First-principles data

Co2IrNi3Ga2 (space group No. 115) (-0.75% biaxial strain parallel to (001)) was studied in GGA-PBEsol, where its V/N equals 11.5 Å^3/atom. FePd5Sb (space group No. 123) was studied in MACE-MPA-0 (machine-learned potential), where its V/N equals 16.8 Å^3/atom.